DFT results

Compound  Case  Theory  Remark  Principal ¹¹B hyperfine value (smallest in size) [MHz]  Principal ¹¹B hyperfine value (middle in size) [MHz]  Principal ¹¹B hyperfine value (largest in size) [MHz]  Core-polarization part of the isotropic ¹¹B hyperfine coupling [MHz]
zincblende boron nitride  C_N–C_N pair, charge -1, spin 1/2, about C2v symmetry, nucleus: B with 1 C at 1.56 Å and 3 N at 1.57 to 1.58 Å, 1.56 Å from the atom with the most spin, mean of 4 alike  DFT-HSE06  in a test radical the isotropic part was over 25% off the all-electron value  -7.69  -10.4  -11.5  0.98